DFT results

DFT-r2SCAN run on C1 N2 Re7 (No. 194) finished: bulk modulus B0 = 416 GPa
DFT-r2SCAN run on Al1 La3 O7 Zn1 (No. 173) finished: bulk modulus B0 = 124 GPa
DFT-r2SCAN run on Al1 O3 Rh1 (No. 148) finished: bulk modulus B0 = 248 GPa
r2SCAN+rVV10 run on CaBi2O4 (C2/m) finished: bulk modulus B0 = 37 GPa
DFT-PBEsol run on Ta4VSi3 (I4/mcm) finished: bulk modulus B0 = 225 GPa
r2SCAN+rVV10 run on K3TlSnS4 (P-43n) finished: bulk modulus B0 = 26 GPa
DFT-r2SCAN run on Li1 Pt1 (No. 166) finished: bulk modulus B0 = 126 GPa
DFT-r2SCAN run on RhCu3H (C2/m) finished: bulk modulus B0 = 177 GPa
DFT-r2SCAN run on B2 nickel beryllide finished: bulk modulus B0 = 200 GPa
r2SCAN+rVV10 run on Mg2 Te4 Th1 (No. 62) finished: bulk modulus B0 = 47 GPa
DFT-r2SCAN run on MnP-type iridium monosilicide finished: bulk modulus B0 = 227 GPa
DFT-r2SCAN run on Al8 Pr1 Th3 (No. 59) finished: bulk modulus B0 = 83 GPa